Simulation summary

DFT (r2SCAN) gives the calcium tin lead telluride Ca3Sn2PbTe6 (C2/m) a calculated energy band gap of 0.67 eV.